orthorhombic AgCu₂PS₄ (010) on cubic SrTiO₃ (100) by r2SCAN+rVV10 with HSE06 band edges -> VBM of AgCu₂PS₄ relative to SrTiO₃ 0.14 eV, CBM of AgCu₂PS₄ relative to SrTiO₃ -0.70 eV
monoclinic NbAs₂ (001) on an orthorhombic K₂S₃ (110) substrate by r2SCAN+rVV10 with HSE06 band edges (remark: this method failed a lab check: a barrier's change between two metals on one substrate) -> φBn 1.70 eV, φBp 0.67 eV
GaSb/CdS₀.₆₂₅Te₀.₃₇₅ heterojunction, strained to InAs (110) by HSE06 + SOC -> VBM of GaSb relative to CdS₀.₆₂₅Te₀.₃₇₅ 1.220 eV, computed Eg(GaSb) 0.619 eV, computed Eg(CdS₀.₆₂₅Te₀.₃₇₅) 1.286 eV
YSi/Si (110) stack, with interfacial Al by r2SCAN with HSE06 band edges (remark: this method failed its lab check) -> φBn 0.69 eV, φBp 0.43 eV
orthorhombic TaB (010) with a hexagonal YSi₂ (101̄0) overlayer by r2SCAN+rVV10 -> work per unit area to separate the interface into two free surfaces 4.18 J/m^2, shortest film–substrate distance 2.15 Å, Φ(YSi₂) − Φ(TaB) 0.21 eV
tetragonal XeF₂ (110) with a cubic ZnS (110) overlayer by r2SCAN+rVV10 -> work per unit area to separate the interface into two free surfaces 0.19 J/m^2, shortest film–substrate distance 2.19 Å, interface dipole Δ 0.86 eV
ScRh3 on AlN(000-1) by r2SCAN -> interface energy 1.65 J/m^2
amorphous Si0.8Nb0.2O2.1 on SiGe3 by r2SCAN (remark: a learned potential made the glass; this method failed its lab check) -> volumetric mass density of the gate dielectric 2.675 g/cm3, electronic contribution to the insulator's dielectric constant 2.501